Calculated properties

With rev-vdW-DF2, we obtain for Ge3C (Imm2) a volume of 17.3 Å³/atom.

With SCAN+rVV10, we obtain for CaMgGa4 (P6/mmm, no. 191) a volume of 19.4 Å³/atom.

With PBEsol, we obtain for Cu2Al5 (I4/mmm, no. 139) (-0.75% biaxial strain in the (100) plane) a volume of 14.5 Å³/atom.

Calculations on Ta3Ru4Ti (I4/mmm, no. 139) with PBEsol yield a volume of 15.2 Å³/atom.